First-principles data

| compound | space group | system | method | remark | result |
|---|---|---|---|---|---|
| ScPd2Ga | Cmcm | - | r2SCAN | - | density of electronic states g(E) within roughly 0.2 eV on either side of the Fermi level 0.446 states/eV per atom |
| monoclinic Ti<sub>2</sub>HfMoC<sub>4</sub> | No. 12 | biaxially strained by +1.5% in the (001) plane, cell otherwise fixed | PBEsol | - | density of electronic states g(E) within roughly 0.2 eV on either side of the Fermi level 0.336 states/eV per atom; strain energy per atom 10.01 meV/atom; avg. in-plane stress (+ = tension) 9.831 GPa |
| La2Pt3In3 | Amm2 | - | MS2 | - | density of electronic states g(E) within roughly 0.2 eV on either side of the Fermi level 0.488 states/eV per atom |
| rhombohedral Ti<sub>2</sub>GaC | No. 160 | - | r2SCAN+SOC | - | density of electronic states g(E) within roughly 0.2 eV on either side of the Fermi level 0.293 states/eV per atom; mean magnitude of the group velocity on the Fermi surface 4.759 10⁵ m/s |
| tetragonal Mn<sub>4</sub>Fe<sub>3</sub>Ni | No. 139 | - | r2SCAN | - | density of electronic states g(E) within roughly 0.2 eV on either side of the Fermi level 0.583 states/eV per atom; spin polarisation in the vicinity of the Fermi level 92.39 %; maximum local spin moment 3.392 μB; orbital moment of the most magnetic element 0.013 μB |
| triclinic PdO<sub>2</sub>F<sub>5</sub> | No. 1 | - | r2SCAN+D3(BJ) | - | density of electronic states g(E) within roughly 0.2 eV on either side of the Fermi level 0.674 states/eV per atom |
| tetragonal Ti<sub>2</sub>Pt<sub>2</sub>In | No. 127 | - | OFR2 | - | density of electronic states g(E) within roughly 0.2 eV on either side of the Fermi level 0.705 states/eV per atom |
| orthorhombic CaZnSn<sub>4</sub> | No. 71 | - | r2SCAN | - | density of electronic states g(E) within roughly 0.2 eV on either side of the Fermi level 0.406 states/eV per atom |
| hexagonal V<sub>4</sub>C<sub>2</sub>InSn | No. 187 | - | SCAN+rVV10 | doubtful: the average over energy may be far from the value at the Fermi level itself, and can even change the other way | density of electronic states g(E) within roughly 0.2 eV on either side of the Fermi level 0.733 states/eV per atom |
| RaCrSeO6 | P312 | at 6 GPa | r2SCAN | - | density of electronic states g(E) within roughly 0.2 eV on either side of the Fermi level 0.463 states/eV per atom; spin polarisation in the vicinity of the Fermi level 100 %; maximum local spin moment 2.075 μB |
| rhombohedral Co<sub>2</sub>NiSi<sub>2</sub> | No. 160 | - | r2SCAN | - | density of electronic states g(E) within roughly 0.2 eV on either side of the Fermi level 0.474 states/eV per atom |
| trigonal Hf<sub>3</sub>B<sub>2</sub>N | No. 164 | - | r2SCAN+SOC | - | density of electronic states g(E) within roughly 0.2 eV on either side of the Fermi level 0.258 states/eV per atom |